DFT results

C dangling bond (backed by three C, a C on a Si site of the top layer) with added Br near the interface of SiO2 on the polar faces of 4H-SiC (model 4), 1.1 Å into the 4H-SiC from interface 1, the Si face, (0001), of 4H-SiC against SiO2
functional: HISS
remark: one site in one model; the site was built around H, so may be tight; a lower structure may be missing; its depth differs with its charge; not checked against measurements
ΔEr for passivation at EF = (Ec + Ev)/2 of 4H-SiC (atoms exchanged with Br2 molecules, negative = exothermic): -0.41 eV
defect passivation reaction energy from HBr evolving 1/2 H2, exothermic negative, EF at midgap of 4H-SiC: 0.16 eV